B3LYP-D4/C-PCM gives aqueous SiF3-NHSiH3 (before any attack on the bond shown by the dash) a Si(central)–N(leaving) bond length of 1.665 angstrom.
HSE gives near-interface oxygen vacancy in a-SiO2/a-InGaZnO4 (2-coordinated site (all Si) in amorphous SiO2, 4.3 Å away from interface 2) (remark: one site in one model; a metastable level; not converged with the cell's size; this method missed its lab check) an E(+1/0) − EV, with EV of amorphous InGaZnO4 of 1.20 eV, an EC − Et (+1/0, a-InGaZnO4) of 1.42 eV, an E(+1/0) − EV, with EV of amorphous SiO2 of 2.07 eV and an EC − Et (+1/0, a-SiO2) of 5.40 eV.
r2SCAN+rVV10 predicts that Cu_Ga defect in a free-standing GaS monolayer (remark: a lower bound, as the guest's own compounds aren't counted; not checked against measurements) has an E^f(q = 0) at the Ga-rich limit, Cu chemical potential set by bulk fcc Cu of 1.89 eV and an E^f(q = 0) at the S-rich limit, Cu chemical potential set by bulk fcc Cu of 0.43 eV.
r2SCAN on HSE06 geometries gives a cobalt interstitial in monoclinic HfO2 (charge +3, spin 1, about Ci symmetry, nucleus: Hf with 7 O at 2.02 to 2.22 Å and 1 Co at 2.59 Å, 2.59 Å from the atom with the most spin, mean of 2 alike) (remark: hardly checked against measurements for such a metal; the isotropic part lacks core polarization) an isotropic component of the ¹⁷⁷Hf hyperfine tensor of -1.96 MHz and a ¹⁷⁷Hf anisotropic hyperfine parameter b (A∥ = a + 2b) of 0.27 MHz.
ωB97M-V//ωB97X-D3(BJ) gives the gas-phase dissociative electron attachment e⁻ + ZrMeCl2 → ZrCl2 + CH3⁻ (remark: not checked against measurements) an Eth (thermochemical, 0 K) of 3.12 eV.
GGA-PBEsol gives an ordered alloy with Al on 1 of 6 Ga sites in GaN [No. 186] (hexagonal wurtzite, P31m-symmetric Ga5AlN6 cell with no net charge, stretched along [0001], free of lateral and shear stress) a true axial stress σt under 1% tensile strain of 3.45 GPa, a true axial stress σt under 2.5% tensile strain of 8.60 GPa, a true axial stress σt under 5% tensile strain of 16.8 GPa, a true axial stress σt under 7.5% tensile strain of 24.2 GPa, a true axial stress σt under 10% tensile strain of 30.2 GPa and a true axial stress σt under 12.5% tensile strain of 34.2 GPa.
r2SCAN+rVV10//rev-vdW-DF2 gives the reaction CCHCHCHCCH2CH2CHO* + O* → CCHCHCHCCH2CH2CO* + OH* on the Rh(111) surface (remark: the same calculation in rev-vdW-DF2 missed its lab check; the slab's lower magnetic state isn't used) a ΔE‡ from the separately adsorbed reactants of 1.12 eV.
r2SCAN+rVV10//rev-vdW-DF2 gives the bond-breaking step that turns adsorbed SiHF3 into adsorbed SiF3 plus hydrogen adatom on Si/Ti-terminated Ti5Si3(0001) (remark: not checked against measurements; run without spin, with rev-vdW-DF2's change with spin added; the program warned about an electronic state) a reaction energy with each species adsorbed separately of -1.05 eV.